Crystal, Space group, System, Functional, Remark, Result
HCl-induced Ge–N bond rupture in the oxidized germanium nitride surface model GeF3-NH2 under aqueous conditions, -, "reactants plus 3 explicit H2O, preformed etchant complex conc. 1 M, associative mechanism", LC-ωPBE-D3(BJ)/SMD//B3LYP-D4, this method missed its lab check, "Gibbs energy barrier at 25 °C (largest rise from the reactants or any minimum reached first) 87.7 kJ/mol; log10 of the Eyring rate per bond in s⁻¹ (25 °C, 1 mol/L of preassociated etchant) -2.6"
Zn_2 on clean Si(100)-p(2×2) with buckled dimers, -, "minimum-energy configuration found, non-reacted with the surface", r2SCAN+rVV10, this method missed its lab check, binding energy per atom against isolated adatoms (positive if bound) 0.20 eV; energy to detach one atom as an isolated adatom 0.39 eV; energy per atom relative to the bulk metal -0.02 eV; binding energy per atom against free atoms (positive if bound) 1.70 eV
"Al2O3 (amorphous, 7.2 surface OH per nm²)", -, "N atom (bonded to 2 C and Ta; one of 4 alike) of intact adsorbed Ta(NMe2)5, areal coverage of 0.45 per square nanometer", r2SCAN+rVV10, "one small patch, and a learned potential made the glass; the surface is metastable, as it has a lower form; partly dissociated, with a bond stretched by over 18%; at best metastable, as a reacted form is lower; a bond of the surface opens", bond length N-C 1.45 Å; bond length N-Ta 2.05 Å; height above the adsorbate-free surface's top heavy atom 1.3 Å
OH on F/Rh(111) at an F precoverage of 11.9 atoms/nm², -, periodic surface cell of 1.01 square nanometres, RPBE//rev-vdW-DF2, the same calculation in rev-vdW-DF2 missed its lab check on clean surfaces, formation energy (against H2O(g) and H2(g)) 0.92 eV; change in adsorption energy from the clean surface (positive if weaker) 0.39 eV
first transition state in the aqueous oxidation of the Si-Ge bond of Si(GeH3)2(OH)-GeH3 (a cluster model of SiGe) by H2O2 with NH3, -, "3 further explicit waters, etchant at 1 mol/L, its parts already together, multistep oxidation; at this point: Si-O forms", B3LYP-D4/C-PCM, -, Si-Ge distance (bond to the leaving group) 2.393 Å; magnitude of the imaginary frequency 104 cm-1; Si-O distance (forming bond) 2.467 Å; angle between the forming bond and the bond to the leaving group 80 degrees
bare rutile TiO2(110), -, "recoil ejection of O from the surface, 8.89 eV primary knock-on atom O in the topmost position, 2 O–Ti bonds to the slab, directed along the normal toward vacuum, 1.15 nm² cell, 0 K, one simulation", r2SCAN molecular dynamics, -, rise of the O (at 5.4 fs) 0.54 Å; rise of the O (at 12.06 fs) 1.06 Å; rise of the O (at 21.29 fs) 1.59 Å; rise of the O (at 31.62 fs) 2.02 Å; rise of the O (at 48.28 fs) 2.54 Å
wurtzite GaN, P63mc, "Sc on Ga's site next to Si on Ga's site, charge +1, C1 symmetry, local vibrational mode: the 7th highest of 7, in a phonon gap", r2SCAN meta-GGA, -, share of the mode's kinetic energy (on the defect's Si) 0.41; share of the mode's kinetic energy (on an N 1.79 Å from the defect's Si) 0.12; share of the mode's kinetic energy (on an N 1.75 Å from the defect's Si) 0.06; share of the mode's kinetic energy (on an N 1.78 Å from the defect's Si) 0.05; share of the mode's kinetic energy (on an N 1.77 Å from the defect's Si) 0.05; angle of the motion from the c axis (for the defect's Si) 1 degrees
amorphous In-Ga-O with In:Ga = 1:2, -, "O atom (bonded to 1 In and 2 Ga; 3.52 Å from the defect) at interstitial H (charge +1; as a hydroxyl; nearest metals Ga at 2.5 Å, In at 2.6 Å, Ga at 2.6 Å, In at 2.7 Å and In at 2.9 Å)", HSE06 on r2SCAN geometries, such values missed their lab check; a learned potential made the glass, quadrupole coupling C_Q of ¹⁷O 3.21 MHz
amorphous Ga-Zn-O with Ga:Zn = 1:1, -, "O atom (bonded to 2 Ga and 1 Zn; 3.54 Å from the defect) at interstitial H (charge +1; as a hydroxyl; nearest metals Ga at 2.4 Å, Ga at 2.4 Å, Zn at 2.5 Å, Zn at 2.6 Å and Zn at 2.9 Å)", r2SCAN meta-GGA, "not checked against measurements; a learned potential made the glass; without the cell's charged background, about 0.2 eV higher per unit of positive charge; with the core hole its sign may differ", initial-state O 1s binding-energy shift (relative to its element's mean in the defect-free film) -0.19 eV; initial-state O 1s binding-energy shift (relative to the same atom without the defect) 0.10 eV
low-cristobalite SiO2(101) (single-silanol coverage: 4.9 nm⁻²), -, "band of the antisymmetric deformation of CH3 bonded to C (4 modes per cell) at the reacting site after the step O-SiMe3* + AlMe2(OiPr) → O-AlMe(OiPr)* + SiMe4 (earlier: SiMe3(NMe2) binds at O-H and loses NMe2 as HNMe2), slab model with a cell area of 1.6 nm²", DFT (PBEsol), such values missed their lab check in r2SCAN+rVV10; the product may have lower forms, harmonic wavenumber (intensity-weighted mean) 1416 cm-1
the product complex of the gas-phase protolysis Ta(N(CH3)2)5 + H2O2 → Ta(N(CH3)2)4(OOH) + HN(CH3)2, -, singlet, ωB97M-V//ωB97X-D3(BJ), not checked against measurements, enthalpy at 298 K relative to the separated reactants -115.7 kJ/mol
the second transition state in the aqueous cleavage of the Si-O bond of Si(C(CH3)3)(OH)2-OSiH3 (a cluster model of a low-k film or a silane's monolayer) by H3PO4, -, "3 further explicit waters, etchant at 1 mol/L, associative path; at this point: H transfer", ωB97M-V/SMD//B3LYP-D4, -, Si-O Wiberg bond order (bond to the leaving group) 0.43; intrinsic atomic orbital charge on the central Si 1.76 e; intrinsic atomic orbital charge on the leaving O -0.88 e
the gas-phase protolysis SiCl(NH2)3 + NH3 → Si(NH2)4 + HCl, -, -, PBE0-D3(BJ)//ωB97X-D3(BJ), the same calculation in ωB97M-V missed its lab check on activation energies, "transition-state enthalpy at 298 K (relative to the separated reactants, singlet path, step 1 of 2) 20.6 kJ/mol"
amorphous In-Ga oxide (In:Ga = 1:5), -, "O atom (bonded to 1 In and 2 Ga at 1.86 to 2.18 Å), defect-free, quenched sample 8", r2SCAN meta-GGA, such values missed their lab check; a learned potential made the glass, quadrupole coupling C_Q of ¹⁷O 5.98 MHz; field-gradient asymmetry η 0.29
"In-Ga-Zn oxide (amorphous, 4:1:1 metal atomic ratio)", -, "In atom (bonded to 5 O; 3.30 Å from the defect) at interstitial H (charge -1; as a hydroxyl; nearest metals In at 2.6 Å, In at 2.7 Å, In at 2.8 Å, Zn at 3.2 Å and In at 3.2 Å)", HSE06 on r2SCAN geometries, "such values missed their lab check, which had only other elements; a learned potential made the glass; it may ionize in a larger cell; metals trap two of the electrons, and in HSE06 such forms are almost never as stable as charge +1", quadrupole coupling C_Q of ¹¹⁵In 344 MHz
the gas-phase dissociation NbCl5(OMe2)⁻ → NbCl4(OMe2)⁻ + Cl, -, -, ωB97M-V//ωB97X-D3(BJ), not checked against measurements; far from the other functionals, dissociation energy at 0 K 3.52 eV
transition state of the gas-phase protolysis MoHCp2F + HF → MoCp2F2 + H2, -, on the singlet potential energy surface, ωB97X-D3(BJ), -, H-H distance (forming bond) 0.81 Å; H-H Mayer bond order (forming bond) 0.74
ZrF4(-111) in the β phase, -, "reaction ZrI2* + 2 F* → Zr vacancy + ZrF2I2(g) at a top Zr atom (originally bonded to 6 F), in-plane supercell area: 1.80 nm2", r2SCAN+rVV10, not checked against measurements, desorption energy of the etch product 2.13 eV
"hydroxylated bixbyite In2O3(111), with 3.4 bridging OH per nm²", -, "O atom (in CH3O; bonded to C, and to 2 In of the surface) of the adsorbed product of the step OH* + MeOH → OMe* + H2O, coverage 0.56 per nm²", PBEsol ΔSCF on r2SCAN+rVV10 geometries, not checked against measurements; the product may have lower forms, core-level O 1s binding-energy shift (relative to O bonded to H and C in gaseous MeOH) -4.01 eV
"shorted Hf0.5Zr0.5O2-based FeCAP (Pca21 phase, (111) orientation) with Rh(111) electrodes", -, "6 cation planes thick, ordered alloy, fcc Rh strained to fit the film, abrupt single-domain model, polarization counted from cubic fluorite, with 1/2 O added for each outermost cation at its top interface, polarized toward the top interface", RPBE on r2SCAN+rVV10 geometries, the same calculation in HSE06 missed its lab check, electron barrier (interface that the polarization points away from) 1.98 eV; electron barrier (interface that the polarization points toward) 2.56 eV; hole barrier (interface that the polarization points away from) 2.18 eV; hole barrier (interface that the polarization points toward) 1.59 eV
Si0.5Ge0.5(100)-(2×1):H (one H per dimer atom), -, "etch step (*Ge)2(*GeH)SiH + H2O2(g) → (*Ge)(*GeH)SiH(OH) + *Ge(OH) (H2O2 breaking the Si-Ge back bond), Si site, starting coordination 1 H (1.49 Å) + 3 Ge (2.38, 2.39, 2.45 Å), rupture of the 2.39 Å bond, lateral cell area 1.22 nm²", r2SCAN+rVV10, "its k-points omit Γ, so the gap may be too wide; one random arrangement of the alloy", "highest occupied level of the slab (before the step, relative to vacuum) -5.06 eV; lowest unoccupied level of the slab (before the step, relative to vacuum) -3.38 eV; highest occupied level of the slab (after the step, with any gaseous product gone, relative to vacuum) -4.99 eV; lowest unoccupied level of the slab (after the step, with any gaseous product gone, relative to vacuum) -3.21 eV"
"2nd intermediate of Si-N scission in SiCN wet etching (etchant H3PO4, water solvent, cluster model SiF3-N(CH3)SiH3)", -, "3 further explicit waters, etchant at 1 mol/L, associative path; at this point: adduct", ωB97M-V/SMD//B3LYP-D4, -, Si-N Wiberg bond order (bond to the leaving group) 0.46; intrinsic atomic orbital charge on the central Si 2.01 e; intrinsic atomic orbital charge on the leaving N -0.80 e; Si-O Wiberg bond order (new bond) 0.66
the reaction Ru(Me-amd)2(CO)2(g) + HCHO(g) → Ru(s) + 2 C2H2(g) + 4 HCN(g) + 3 CO(g) + 6 H2(g), -, "Me-amd: N,N'-dimethylacetamidinate", rev-vdW-DF2, "this method missed its lab check, putting depositions too far uphill", electronic reaction energy 14.62 eV; reaction free energy with each gas at 1 bar (200 °C) 4.03 eV; reaction free energy with each gas at 1 bar (300 °C) 2.22 eV; reaction free energy with each gas at 1 bar (400 °C) 0.39 eV
F-43m phase of AlAs with Mg-for-Al substitution at 6.25% of the Al positions (doping level 1.4×10²¹ cm⁻³), -, "periodically repeated neutral dopants, lattice constants fixed at the undoped r2SCAN values, no SOC", HSE06 on r2SCAN geometries, not checked against measurements, Fermi level below the valence band edge 0.201 eV; Fermi level below the conduction band edge 2.244 eV